Crystal; Space group; System; Method; Remark; Result
Co₄FeHf; No. 216; -; hybrid DFT (HSE06); -; "density of states N(E) averaged over approximately EF ± 0.2 eV 0.368 states/eV per atom; spin polarization around the Fermi energy 0.08 %; largest local spin magnetic moment μ_spin 3.293 Bohr magnetons"
U₂SbN₂; No. 164; -; PBEsol+SOC; -; "density of states N(E) averaged over approximately EF ± 0.2 eV 1.734 states/eV per atom; largest local spin magnetic moment μ_spin 1.085 Bohr magnetons; magnitude of the largest atomic orbital magnetic moment 1.555 Bohr magnetons"
1T-HfTe2; P-3m1; -0.8% uniaxial strain along [11-20]; OFR2; -; "density of states N(E) averaged over approximately EF ± 0.2 eV 0.212 states/eV per atom; mean Fermi speed 3.827 10⁵ m/s"
hcp Ta; P63/mmc; -; SCAN; -; density of states N(E) averaged over approximately EF ± 0.2 eV 1.242 states/eV per atom
Y2TiAg6; P6/mmm; -; DFT (LDA); -; density of states N(E) averaged over approximately EF ± 0.2 eV 0.943 states/eV per atom
TaZn7; Fm-3m; +3% uniaxial strain along [111], other dimensions held; DFT-PBEsol; -; "density of states N(E) averaged over approximately EF ± 0.2 eV 0.294 states/eV per atom; stress along the uniaxial loading direction (positive for tension) 5.370 GPa"
Sn₄CuAuPd₄; No. 6; +2.4% uniaxial deformation along [010]; hybrid DFT (HSE06); -; "density of states N(E) averaged over approximately EF ± 0.2 eV 0.262 states/eV per atom; total energy per atom referenced to zero strain 3.490 meV/atom; stress along the uniaxial loading direction (positive for tension) 2.487 GPa"
TiVN2; R-3m; -1.5% biaxial strain in the (0001) plane; DFT (r2SCAN); -; "density of states N(E) averaged over approximately EF ± 0.2 eV 0.576 states/eV per atom; total energy per atom referenced to zero strain 7.724 meV/atom; average in-plane normal stress (+ tensile, − compressive) -8.817 GPa"
TiMn2In; P4/mmm; on the lattice of TiMn2Al; TM; doubtful; "density of states N(E) averaged over approximately EF ± 0.2 eV 0.494 states/eV per atom; mean Fermi speed 2.517 10⁵ m/s; spin polarization around the Fermi energy -48.50 %; largest local spin magnetic moment μ_spin 1.807 Bohr magnetons"
IrSr₂; No. 225; -; r2SCAN+D3(BJ)-ATM; -; "density of states N(E) averaged over approximately EF ± 0.2 eV 0.879 states/eV per atom; mean Fermi speed 3.579 10⁵ m/s"
Ir₂Nb₅Zr; No. 115; -; DFT (r2SCAN); -; density of states N(E) averaged over approximately EF ± 0.2 eV 0.544 states/eV per atom
Cu₃Mg₂Ba; No. 123; -; r2SCAN+rVV10; -; density of states N(E) averaged over approximately EF ± 0.2 eV 0.483 states/eV per atom